Computed values

Ba4Sb2SiSe11 [Cmc21], 121Sb Mössbauer parameters by r2SCAN+rVV10 → ⟨δ⟩ relative to InSb -4.31 mm/s
CaRhZn4 [Pmma] by DFT-r2SCAN → worst-axis resistivity scaling figure of merit ρ_0 × λ 29.0 ×10⁻¹⁶ Ω m²
Ti2RuPdSb2 [I-42d] by DFT-r2SCAN → E above hull 0.0 meV per atom, cohesive energy 4.87 eV per atom, density ρ 7.84 g/cc, ΔH_f (incl. SOC) -0.725 eV per atom
ZrPdSi [P21/m] by DFT-r2SCAN → intensity reflection coefficient at 450 nm 49 %, intensity reflection coefficient at 550 nm 53 %, intensity reflection coefficient at 633 nm 54 %, intensity reflection coefficient at 650 nm 54 %